DFT results

The point defect Ru_Ti in rutile (titania) (charge +1, spin 3/2, about D2h symmetry, nucleus: Ti with 6 O at 1.93 to 2.02 Å, 3.59 Å from the atom with the most spin, mean of 4 alike) was studied in PBEsol on HSE06 geometries (remark: hardly checked against measurements for such a metal), where its ⁴⁷Ti isotropic hyperfine coupling constant equals -0.96 MHz and its dipolar hyperfine constant T for ⁴⁷Ti (A∥ = a_iso + 2T) equals -0.20 MHz.